Computed values

SrIn2 [#74] by DFT (r2SCAN) => real part of the relative permittivity at 633 nm 5.0, imaginary dielectric function ε2(633 nm) 32
YSc12In3 [#123] by DFT (r2SCAN) => Y 4d orbital occupancy per atom 2.5, band center ε_4d − EF of occupied Y states -0.96 eV, Sc 3d orbital occupancy per atom 1.8, band center ε_3d − EF of occupied Sc states -0.97 eV, In 5s orbital occupancy per atom 1.3, band center ε_5s − EF of occupied In states -5.84 eV
monoclinic BaCO3 by DFT (r2SCAN) => me* (⊥ ab) 0.91 m_0, me* along b 1.2 m_0, electron effective mass along a 5.4 m_0
Y3Sc7Rh4 [#12] by DFT (r2SCAN) => Y 4d orbital occupancy per atom 2.0, band center ε_4d − EF of occupied Y states -1.80 eV, Sc 3d orbital occupancy per atom 1.8, band center ε_3d − EF of occupied Sc states -1.64 eV, Rh 4d orbital occupancy per atom 8.5, band center ε_4d − EF of occupied Rh states -2.77 eV
tetradymite-type Bi2Te2Se [R-3m] by r2SCAN+rVV10 => centre of gravity of the occupied Te 5p states with respect to the top of the valence band -2.23 eV, Se 4p orbital occupancy per atom 4.6, centre of gravity of the occupied Se 4p states with respect to the top of the valence band -2.56 eV
ZrNi4Ga [F-43m] by DFT (r2SCAN) => DOS(EF) 0.81 per eV per atom
YPtAu2 [#119] by DFT (r2SCAN) => absorption cross section per particle volume (C_abs/V) for a small sphere immersed in water, 400 to 700 nm 13 μm²/μm³, absorption cross section per particle volume (C_abs/V) for a small sphere immersed in water, 700 to 1350 nm 5.2 μm²/μm³
Ca3LaBi3 [#198] by DFT (r2SCAN) => non-SOC r2SCAN band gap 0.95 eV
MgPdCu [#8] by DFT (r2SCAN) => ε2 at 3 eV excluding the intraband (Drude) term 7.7, ε2 at 5 eV excluding the intraband (Drude) term 5.6
CaNiUS3 [#63] by DFT (r2SCAN) => computed energy band gap 0.33 eV
C13H12ClN3O3S [P-1] by r2SCAN+rVV10 => energy above the convex hull 262 meV/atom, atomisation energy per atom 4.93 eV/atom, ρ_calc 1.64 g/cm^3
Y2MnFeO6 [P21/c] by hybrid DFT (HSE06) => computed energy band gap 2.27 eV
C5H5CdCl3N4 [#14] by r2SCAN+rVV10 => E(VB) − E(VB−1) 0.00 eV
Sc4Ru5In [#123] by DFT (r2SCAN) => real part of the relative permittivity at 633 nm 1.5, imaginary dielectric function ε2(633 nm) 8.4
K2SnBr4 [#18] by hybrid DFT (HSE06) => computed energy band gap 3.03 eV
SrCaV(PO4)2 [P-1] by r2SCAN+U => stiffness matrix element C45 1.0 GPa, stiffness matrix element C46 -2.1 GPa, stiffness matrix element C56 5.7 GPa
Y2NiPtGa4 [#38] by DFT (r2SCAN) => resistivity × MFP, worst axis 28.0 ×10⁻¹⁶ Ω m²
CePd2P2 [#139] by DFT (r2SCAN) => absorption cross section per particle volume (C_abs/V) for a small sphere immersed in water, 400 to 700 nm 17 μm²/μm³, absorption cross section per particle volume (C_abs/V) for a small sphere immersed in water, 700 to 1350 nm 6.0 μm²/μm³
InZr2S4 [#10] by r2SCAN+rVV10 (remark: metallic, and in good metals electrons carry most of the heat) => electronic contribution to the thermal conductivity (WF law, PBEsol, 300 K) 8.6 W/m-K, bulk-to-shear modulus ratio 1.89, vl 4.03 km s⁻¹, shear sound velocity 2.25 km s⁻¹, average sound velocity 2.50 km s⁻¹, characteristic Debye temperature Θ 254 K, minimum lattice thermal conductivity κ_min 0.55 W/m-K
Y2S3 [#62] by r2SCAN shifted to the HSE06 gap => refractive index at 589 nm for light polarized along a 2.89, index of refraction for b-polarized light (589 nm) 2.85, refractive index n in the crystallographic c direction at λ = 589 nm 2.98 [experiment: Y2S3 (P21/m): refractive index = 2.61 (at 589 nm, only one index listed), refractive index = 2.61 (at 589 nm)]
Li3AgCl4 [#31] by DFT (r2SCAN) => Ag 4d orbital occupancy per atom 9.9, centre of gravity of the occupied Ag 4d states with respect to the top of the valence band -1.16 eV, Cl 3p orbital occupancy per atom 5.7, centre of gravity of the occupied Cl 3p states with respect to the top of the valence band -2.19 eV
Y4BiSb2Se [#10] by r2SCAN+rVV10 => stiffness matrix element C46 19.7 GPa
AuBi [#63] by DFT (r2SCAN) => wavelength at the reflectance minimum 490 nm, R_min at the reflectivity dip 62 %
CaZnOS [#62] by DFT (r2SCAN) => electric field gradient Vzz at S -4.32 ×10²¹ V/m², sulfur electric field gradient (EFG) asymmetry parameter 0.60, S quadrupolar coupling constant CQ (absolute value) 7.25 MHz, highest nuclear quadrupole resonance frequency of sulfur 3.83 MHz